With r2SCAN+rVV10, we obtain for Ac$_{2}$MgHfTe$_{6}$ (space group P2$_{1}$/c, #14) a total magnetic moment per atom of 0.00 Bohr magnetons per atom.
With r2SCAN+D4, we obtain for GeSiTe (space group Cmcm) a total magnetic moment per atom of 0.00 Bohr magnetons per atom.
Calculations on Zr$_{2}$Co$_{2}$Ga$_{3}$Al$_{7}$ (space group Pma2, #28) with r2SCAN yield a total magnetic moment per atom of 0.00 Bohr magnetons per atom.
With r2SCAN, we obtain for Tm$_{2}$BeO$_{4}$ (space group Pnma, #62) (remark: 4f moments left out) a total magnetic moment per atom of 0.00 Bohr magnetons per atom.
Calculations on Ti$_{2}$Bi$_{2}$N (space group P-3m1, #164) with r2SCAN yield a total magnetic moment per atom of 0.00 Bohr magnetons per atom.
With r2SCAN+rVV10, we obtain for Ag$_{3}$VSe$_{4}$ (space group P-43m, #215) a total magnetic moment per atom of 0.00 Bohr magnetons per atom.
Calculations on Ta$_{19}$C$_{20}$ (space group P4/m, #83) with r2SCAN yield a total magnetic moment per atom of 0.00 Bohr magnetons per atom.
Calculations on CsNa$_{2}$Ba$_{2}$H$_{7}$ (space group I4/mmm, #139) with HSEsol yield a total magnetic moment per atom of 0.00 Bohr magnetons per atom.
With r2SCAN, we obtain for YScAl (space group P63/mmc) (remark: the magnetic order is undecided) a total magnetic moment per atom of 0.20 Bohr magnetons per atom.
Calculations on VCrB$_{8}$ (space group Pmmm, #47) with r2SCAN yield a total magnetic moment per atom of 0.00 Bohr magnetons per atom.
With r2SCAN, we obtain for Ba$_{3}$Ru$_{2}$O$_{9}$ (space group R-3c, #167) a total magnetic moment per atom of 0.29 Bohr magnetons per atom.
Calculations on NbGaGe (space group Fdd2, #43) with r2SCAN+rVV10 yield a total magnetic moment per atom of 0.00 Bohr magnetons per atom.